## Ga dangling bond with three N back-bonds where Mg replaces the Ga, near the SiO2/Al0.25Ga0.75N interface on the polar faces, 0.6 Å into the Al0.25Ga0.75N from interface 1, the metal face, (0001), of Al0.25Ga0.75N against SiO2
DFT-HSE06 results
remark: one site in one model; one charge is only metastable; includes a wider rearrangement of the stack; a broken-symmetry spin state; its depth differs with its charge; this method missed its lab check
transition level above valence band of Al0.25Ga0.75N (+2/0): -0.01 eV

## substitutional N on the O site near the interface of Al2O3 on Al0.25Ga0.75N(0001), 1.1 Å into the amorphous Al2O3 from interface 2, the N face, (000-1), of Al0.25Ga0.75N against Al2O3, at a site bonded to 3 Al
DFT-r2SCAN results
remark: one site in one model; the same calculation in HSE06 missed its lab check
transition level above valence band of Al0.25Ga0.75N (+1/0): 0.17 eV
transition level above valence band of Al0.25Ga0.75N (0/-1): 1.64 eV

## near-interface Si dangling bond (three N neighbours) with an extra F, Si3N4 on polar-face Al0.25Ga0.75N, 1.0 Å into the amorphous Si3N4 from interface 2, the N face, (000-1), of Al0.25Ga0.75N against Si3N4
DFT-r2SCAN results
remark: one site in one model; one charge is only metastable; the glass itself may hold the carrier; a lower structure may be missing; involves a charge at which the stack's own anions bond to each other; the carrier is trapped on other atoms nearby; the same calculation in HSE06 missed its lab check
transition level above valence band of Al0.25Ga0.75N (+2/+1): -0.50 eV